Calculated properties

Crystal & Space group & Method & me* [m_e] \\
\hline
Rb₂PoCl₆ & Fm3̄m, cubic & r²SCAN+rVV10 & 0.60 \\
C₁₀H₁₀N₂O₃ & P2₁, monoclinic & r²SCAN+rVV10 & 5.20 \\
Na₂Pb₃UTe₆ & C2/m, monoclinic & r²SCAN+rVV10 & 9.00 \\
FrNaS & P4/nmm, tetragonal & r²SCAN+rVV10 & 0.25 \\
manganese(II) pyrophosphate & P2₁/c, monoclinic & r²SCAN+U & 0.49 \\
C₁₅H₁₂BF₄N₃O & P1̄, triclinic & r²SCAN+rVV10 & 4.60 \\
K₂VSeS₂ & P1̄, triclinic & r²SCAN+rVV10 & 2.40 \\
Li₂AlRhO₄ & C2/m, monoclinic & r2SCAN meta-GGA & 1.30 \\
zinc hexafluorostannate & R3̄, rhombohedral & r2SCAN meta-GGA & 0.55 \\
Mn2Cl3F & C2/m & r²SCAN+U+rVV10 & 2.50 \\
La₂Th₂O₇ & P4̄m2, tetragonal & r2SCAN meta-GGA & 0.93 \\
Na₃ZnH₅ & I4/mcm, tetragonal & r2SCAN meta-GGA & 0.87 \\
NH4Cu(HSeO3)2Cl & Pnma & r2SCAN meta-GGA & 21.00 \\
C₁₁H₁₄N₂O₃ & P1, triclinic & r²SCAN+rVV10 & 13.00 \\
InAsO₄·H₂O & P1̄, triclinic & r2SCAN meta-GGA & 0.39 \\
RbK2GaAs2 & Ibam & r²SCAN+rVV10 & 0.16 \\
cubic perovskite cesium germanium tribromide & - & r²SCAN+rVV10 & 0.24 \\
Na₂Tl₂MnO₆ & C2/m, monoclinic & r2SCAN meta-GGA & 0.46 \\
Rb₂Li₂PuO₄ & C2/m, monoclinic & r2SCAN meta-GGA & 28.00 \\
Pr₂(C₂O₄)₃·6H₂O & P2₁/c, monoclinic & r²SCAN+rVV10 & 6.80 \\
KH₃F₄ & R3̄c, rhombohedral & r2SCAN meta-GGA & 0.59 \\
ordered Rb₀.₅Na₀.₅At & R3̄m, rhombohedral & r²SCAN+rVV10 & 0.25 \\
Ag₃OsF₈ & P2, monoclinic & r²SCAN+rVV10 & 38.00 \\
C10H8O2 & P21 & r²SCAN+rVV10 & 4.80 \\
BaSrIn2Cl6 & R3 & r²SCAN+rVV10 & 1.30 \\
Na2LaHgF8 & P-1 & r2SCAN meta-GGA & 10.00 \\
Rb₂CuBrF₆ & I4/mmm, tetragonal & r2SCAN meta-GGA & 1.20 \\
yavapaiite-type BaZr(PO₄)₂ & - & r2SCAN meta-GGA & 2.40 \\
Na₅SrNbP₄ & Cc, monoclinic & r2SCAN meta-GGA & 0.99 \\
Ba3OS2 & C2/c & r²SCAN+rVV10 & 1.50 \\
RaMgPH & P3m1, trigonal & r2SCAN meta-GGA & 0.43 \\
LaBi₅O₉ & Cm, monoclinic & r²SCAN+rVV10 & 1.20 \\